Simulation summary

| Crystal | System | Functional | Remark | C_Q(¹⁷O) [MHz] |
|---|---|---|---|---|
| amorphous Ga2O3 | O atom (bonded to 3 Ga; 2.87 Å from the defect) at an O vacancy (charge +2; the missing O was bonded to 3 Ga; nearest metals Ga at 1.9 Å, Ga at 2.2 Å, Ga at 2.9 Å, Ga at 3.0 Å and Ga at 3.2 Å) | HSE06 on r2SCAN geometries | such values missed their lab check; a learned potential made the glass; includes a lasting rearrangement of the glass | 6.82 |